DFT results

r2SCAN ΔSCF predicts that the V_{Al}–Te_{As} center in AlAs (charge -2, atom: Al with 3 As at 2.45 Å and 1 Te at 2.63 Å, 2.6 Å from the defect) (remark: such values missed their lab check, which had only other elements; one k-point can split like atoms by about 0.3 eV) has a core-level Al 2p binding-energy shift (relative to the perfect crystal) of -0.43 eV, an initial-state part of the Al 2p shift (relative to the perfect crystal) of -0.39 eV and a final-state (screening) part of the Al 2p shift (relative to the perfect crystal) of -0.04 eV.

rev-vdW-DF2//r2SCAN+rVV10 predicts that InMe3 adsorbed on bare amorphous HfO2 (coverage 0.84 per nm², reacted: split into InC2H6 (on O) and CH3 (on Hf), 1 In-C bond opened) (remark: not checked against measurements; one small patch, and a learned potential made the glass; other products may be lower) has a reactive adsorption energy from the gas (negative if exothermic) of -1.81 eV.